DFT results

r2SCAN with a full core hole gives an O atom (of a hydroxyl; neighbours Ga at 1.86 Å (which has 4 O), Zn at 2.04 Å (4 O), Zn at 2.48 Å (5 O); H at 0.985 Å; 0.99 Å from the defect) at interstitial H (charge +1; as a hydroxyl; nearest metals Zn at 2.3 Å, Ga at 2.5 Å, Zn at 2.6 Å, Ga at 2.7 Å and Zn at 3.4 Å) in amorphous-phase InGaZnO4 (broadened by 1 eV, energy scale aligned to the experimental peak of ZnO) (remark: such values missed their lab check; a learned potential made the glass) an O K-edge onset energy (σ = 0.25 Mb) of 534.00 eV, an O K-edge XAS centroid (528–548 eV) of 539.69 eV, an O K-edge NEXAFS peak position (1st of 2) of 536.3 eV and an E_peak (O K-edge XAS, 2nd of 2 peaks) of 538.9 eV.